Simulation summary

| compound | symmetry | case | method | remark | result |
|---|---|---|---|---|---|
| hydrolysis of the Si-Si bond in SiH2(OH)-SiH3 (a cluster model of silicon) in aqueous solution | - | 3 further explicit waters, in pure water, direct path with no adduct | ωB97M-V/SMD//B3LYP-D4 | this method missed its lab check | activation free energy at 25 °C (largest rise from the reactants or any earlier minimum) 101.8 kJ mol⁻¹; log10 of the pseudo-first-order Eyring rate constant per bond in s⁻¹ at 25 °C in pure water -5.0 |
| Si | - | Mg at a substitutional site, charge 0, spin 1, about C3v symmetry, nucleus: Si with 4 Si at 2.32 to 2.36 Å, 2.32 Å from the atom with the most spin, mean of 3 alike | r2SCAN on HSE06 geometries | the isotropic part lacks core polarization | A_iso(²⁹Si) 2.06 MHz; silicon-29 dipolar hyperfine coupling constant (A∥ − A_iso)/2 -0.86 MHz |
| Ru self-diffusion along the (20-21)[1-210] STGB in hcp Ru | - | - | RPBE | the same calculation in r2SCAN missed its lab check; may depend on the cell's width | activation energy difference relative to bulk diffusion, along the easiest direction -2.14 eV |
| N2 adsorbed on the clean Cu(111) surface | - | coverage 1.14 per nm², intact | rev-vdW-DF2 | the same calculation in r2SCAN+rVV10 missed its lab check | ΔE_ads (negative means binding) -0.03 eV |
| zinc-blende Si0.5Ge0.5 | F-43m, cubic | defect pair of a P dopant on a Ge site and a Si vacancy, an ordered alloy, charge 0, spin 1/2, about Cs symmetry, nucleus: Si with 4 Ge at 2.39 to 2.41 Å, 2.4 Å from the atom with the most spin, mean of 2 alike | DD-PBE0 on HSE06 geometries | - | spin density integrated over the atom's Voronoi cell 0.044 electrons |
| free-standing ZrO2 slab (parent phase: polar orthorhombic Pca21, orientation: (101), cation layers: 8) | - | polar axis c, with 2 × (OH⁻ added on the positive face and H⁺ added on the negative face) per 37 Å² cell | r2SCAN+rVV10 | not checked against measurements; it may have no barrier to the lower form; only metastable | CN_eff (cation layer 1 from the polarization's positive face) 4.9; CN_eff (cation layer 2 from the polarization's positive face) 6.5; CN_eff (cation layer 3 from the polarization's positive face) 7.0; CN_eff (cation layer 4 from the polarization's positive face) 6.8; CN_eff (cation layer 5 from the polarization's positive face) 6.6; CN_eff (cation layer 6 from the polarization's positive face) 6.8 |
| gas-phase ion-pair formation e⁻ + Si(GeH3)(OMe)3 → Si(GeH3)(OMe)2⁺ + OCH3⁻ + e⁻ | - | - | B2GP-PLYP-D3(BJ)//ωB97X-D3(BJ) | not checked against measurements | thermodynamic threshold energy at 0 K 9.43 eV |
| V_O in amorphous In-Ga-O (In:Ga = 3:1 at. ratio) | - | 180-atom sample no. 8 | HISS | a learned potential made the glass; not checked against measurements; corrected for the glass's own relaxation | E_C − ε(+2/0) with each charge state at its lowest-energy site -0.36 eV |
| 3C-SiC | F-43m | Cd on C's site, charge +4, no free-carrier scattering, 1e20 defects/cm³ | PBEsol (partly with r2SCAN force constants) + T-matrix and Boltzmann transport | the same calculation in r2SCAN missed its lab check on dopants that give free carriers; the defect's scattering is probably a little low; from a small supercell, whose images affect the defect strongly | drop in κ_lat at T = 300 K 69 %; extra thermal resistivity at T = 300 K 4.6 m K/kW |
| interstitial O in amorphous In-Ga-Zn oxide (In:Ga:Zn = 4:2:3) | - | at a site where it rests at charge 0 as a peroxide ion, with O bonded to Ga at 1.92 Å, Zn at 2.08 Å, and O bonded to Zn at 1.94 Å, Zn at 1.99 Å, Fermi level at the conduction band minimum, against ½O2 | DD-PBE0 | a learned potential made the glass; not checked against measurements, and a related check on crystals missed; one site in one model | E_f (q = 0) 1.08 eV; E_f (q = -2) -1.27 eV |
| Ti in place of one Sc atom 2.6 Å below the Al/Sc-terminated Al3Sc(111) surface | - | - | BEEF-vdW on rescaled rev-vdW-DF2 geometries | the same calculation in rev-vdW-DF2 missed its lab check on pure metals | formation energy of substitutional Ti on the Sc site (referenced to the elemental solids) 0.21 eV; E_segr from a like site at 4.9 Å depth to this site (negative if exothermic) -0.04 eV |
| ordered Ga0.125Al0.875N | Cm, monoclinic | Cd dopant on an Al site, an ordered alloy, on the 2a site with 4 N neighbours at a mean 1.90 Å | r2SCAN meta-GGA | - | nearest-neighbour Cd–N distance, charge state 0 2.14 Å; off-center displacement of Cd (charge state 0) 0.04 Å; nearest-neighbour Cd–N distance, charge state -1 2.18 Å; off-center displacement of Cd (charge state -1) 0.03 Å |
| gaseous CaF⁻ | - | singlet, anion of: calcium monofluoride | ωB97X-D3(BJ) | - | vibrational zero-point energy 0.031 eV; harmonic frequency 496 cm^-1 |
| reaction SiOC(CH3)(CHC(CH3)(O))* → acac* + Si* on Co/Si-terminated CoSi(100) | - | acac: acetylacetonate | harmonic transition-state theory on optB88-vdW//rev-vdW-DF2 | the same calculation in rev-vdW-DF2 missed its lab check on barriers | log10(k_f/s⁻¹) at 200 °C 4.5; log10(k_f/s⁻¹) at 300 °C 6.0; log10(k_f/s⁻¹) at 400 °C 7.1; log₁₀(k_−1/s⁻¹), reverse step, per site with θ = 1 for each reacting adsorbate, T = 300 °C 6.6 |
| H_i near the Al2O3/4H-SiC(0001) interface | - | 2.5 Å into the 4H-SiC from interface 1, the Si face, (0001), of 4H-SiC against Al2O3, bonded to 1 C + 1 Si at charge +1, bonded to 3 Si at charge -1 | r2SCAN meta-GGA | one site in one model; a metastable level in HSE06; its depth differs with its charge; the same calculation in HSE06 missed its lab check | thermodynamic transition level ε(+1/0) relative to the 4H-SiC valence band maximum 2.32 eV |
| 3-atom cluster of antimony on an α-cristobalite SiO2(101) slab terminated with 4.9 single silanols nm⁻² | - | lowest form found, unreacted with the surface | DFT (PBEsol) | the same calculation in r2SCAN+rVV10 missed its lab check; the flat form isn't level | per-atom dissociation energy of the supported cluster into isolated adatoms 2.07 eV; energy cost of splitting off one atom as an isolated adatom 2.63 eV; average binding energy per atom of the supported cluster, free-atom reference (positive = bound) 2.11 eV |
| β-Si3N4(0001) with 6.0 NH2 and 6.0 NH per nm² | - | loss peak (mostly the scissor of NH2 bonded to Si) in the infrared difference spectrum (after less before, reacting groups only, field normal to the surface, 20 cm-1 line width) of the step N-H* + SiH3(NiPr2) → N-SiH3* + HNiPr2, 1.5 nm² cell | r2SCAN+rVV10 | such values missed their lab check in r2SCAN+rVV10; the product may have lower forms | harmonic vibrational frequency 1532 cm^-1 |
| an O vacancy in amorphous Ga-Zn oxide (Ga:Zn = 1:2) | - | 156-atom sample no. 3, Fermi level at the conduction band minimum, against ½O2 | HISS | a learned potential made the glass; not checked against measurements | E_f at the most stable site (q = +2) 4.40 eV; E_f at the most stable site (q = 0) 3.01 eV |
| polar orthorhombic (Pca21) ZrO2 with Y on 12.5% of the cation sites and F on 6.25% of the anion sites | - | stress-free, one quasi-random Zr28Y4O60F4 cell | HSE06 hybrid DFT | not checked against measurements | average ion-clamped dielectric constant ε_∞ 4.45 |
| CCHCH(C)O/Ir(211) adsorption system | - | - | rev-vdW-DF2 | - | net QTAIM charge on the adsorbate -1.11 e; ΔΦ_ads at an area of 1.09 nm² per adsorbate -0.37 eV; wavenumber of the stiffest harmonic adsorbate mode 2999 cm^-1 |
| SiF4 adsorbed on hydroxylated monoclinic HfO2(-111) with 2.3 × 10¹⁴ terminal and 2.3 × 10¹⁴ bridging OH per cm² | - | coverage 0.76 per nm², intact | HSE06-D3//r2SCAN+rVV10 | not checked against measurements | ΔE_ads (negative means binding) -2.19 eV |
| (2×1)-reconstructed Ge(100) surface with each dimer capped by one OH and one H and all OH on the same side of the row | - | band of the Ge-O stretch of OH bonded to Ge (3 modes per cell) at the reacting site before the step O-H* + SiMe3(NMe2) → O-SiMe3* + HNMe2, 1.3 nm² cell | rev-vdW-DF2 | not checked against measurements | infrared intensity per cell for polarization perpendicular to the surface 74 km/mol |
| HCO adsorbed on Rh(111) precovered with 4.0 CHC per nm² | - | 1.01 nm² cell | rev-vdW-DF2 | the surface itself rearranges; the layer rearranges into a lower form than its reference | shortest C–Rh bond length between adsorbate and surface 2.10 Å; shortest O–Rh bond length between adsorbate and surface 2.10 Å; r(C–H) within the adsorbate 1.11 Å; r(C–O) within the adsorbate 1.29 Å |
| hydrogenated amorphous silicon nitride (SiN:H) with 20% H (modelled as Si44N62H26) | - | one H2 molecule | r2SCAN+rVV10 | not checked against measurements; the glass is a bond-switching model | median activation energy of permeability for 5 model cells (peak of the lowest-barrier path across the glass, gas-phase reference) 0.92 eV; activation energy for permeation with ZPE correction (peak of the most favourable route through the glass, measured from the free gas, median across 5 cells) 1.08 eV; activation energy for diffusion, from the most stable site to the top of the easiest path through the glass (median of 5 cells) 0.90 eV; zero-point-corrected migration barrier (maximum along the most favorable pathway through the glass, referenced to the deepest site, median of 5 simulation cells) 0.96 eV |
| atomic Rh adlayer on Al/Rh-terminated RhAl(110) | - | 1.01 nm² cell | rev-vdW-DF2 | lies above a mixture of thinner and denser layers in rev-vdW-DF2 | work function for an areal density of 4.0 adsorbates per nm² 4.67 eV; layer-averaged Bader charge of the adsorbates at a surface density of 4.0 nm⁻² -0.81 e; work function for an areal density of 5.9 adsorbates per nm² 4.83 eV; layer-averaged Bader charge of the adsorbates at a surface density of 5.9 nm⁻² -0.58 e; work function for an areal density of 7.9 adsorbates per nm² 5.05 eV; layer-averaged Bader charge of the adsorbates at a surface density of 7.9 nm⁻² -0.47 e |
| gaseous TeO2F2 | - | name: difluorodioxotellurium | ωB97M-V without VV10//ωB97X-D3(BJ) | - | electric dipole moment 0.41 D |
| isolated system of one neutral argon atom and one neutral selenium atom | - | lowest electronic state found, relative to the separate atoms | scalar-relativistic Hartree-Fock | not checked against measurements | two-body interaction energy at 0.2 Å separation 11303.9 eV; two-body interaction energy at 0.25 Å separation 6917.0 eV; two-body interaction energy at 0.3 Å separation 4488.9 eV; two-body interaction energy at 0.35 Å separation 3080.0 eV; two-body interaction energy at 0.4 Å separation 2217.2 eV; two-body interaction energy at 0.45 Å separation 1635.4 eV |
| isolated system of one neutral calcium atom and one neutral germanium atom | - | lowest electronic state found, classical scattering by the repulsive part of the potential, by centre-of-mass energy | scalar-relativistic PBE0 | not checked against measurements | σ_MT(E = 100 eV) 3.80 Å²; σ_MT(E = 300 eV) 2.22 Å²; σ_MT(E = 1000 eV) 1.09 Å²; σ_MT(E = 3000 eV) 0.544 Å² |
| InGaZnO4 (amorphous, low density, 4.75 g/cm³) | - | O atom (bonded to 1 In, 1 Ga and 1 Zn; 3.60 Å from the defect) at interstitial H (charge -1; as a hydroxyl; nearest metals Zn at 2.6 Å, In at 2.8 Å, In at 2.8 Å, Zn at 2.9 Å and Zn at 3.1 Å) | r2SCAN meta-GGA | such values missed their lab check; a learned potential made the glass; it may ionize in a larger cell; metals trap two of the electrons, and in HSE06 such forms are almost never as stable as charge +1; the sign means little, as η is near 1 | ¹⁷O quadrupole coupling constant (C_Q) -4.73 MHz; electric-field-gradient (EFG) asymmetry η 0.96 |
| reaction Ni(iPr-dad)2* → Ni(iPr-dad)* + iPr-dad* on Si-terminated NiSi2(111) | - | iPr-dad: 1,4-diisopropyl-1,4-diazabutadiene | harmonic transition-state theory on rev-vdW-DF2 | this method missed its lab check on barriers; the path may rise further; only an estimate, as no saddle converged | log10(k_f/s⁻¹) at 200 °C 5.2; log10(k_f/s⁻¹) at 300 °C 6.5; log10(k_f/s⁻¹) at 400 °C 7.4; log₁₀(k_−1/s⁻¹), reverse step, per site with θ = 1 for each reacting adsorbate, T = 300 °C -20.5; base-10 logarithm of the reactive sticking coefficient at 300 °C -1.6 |
| monoclinic HfO2, space group P21/c, with Sn substituted on 6.25% of the cation sublattice | - | stress-free, one quasi-random Hf30Sn2O64 cell | r2SCAN+rVV10 | - | calculated density 10.015 g/cm3; effective infrared-active mode frequency 345 cm^-1 |
| pristine W(110) | - | surface W atom (bonded to 10 W, and to F of the adsorbate; level with the adsorbate-free surface's top heavy atom; one of 4 alike) beside reacted XeF2 (split into Xe (on W) and 2 × F (on W)), coverage 0.88 per nm² | RPBE ΔSCF on r2SCAN+rVV10 geometries | its lab check passed, but had no case like this; other products may be lower | binding energy E_b of the tungsten 4f7/2 level with respect to the Fermi energy after calibration to one experimental line 31.40 eV; W 4f7/2 chemical shift referenced to the substrate's own W 4f7/2 line 0.01 eV |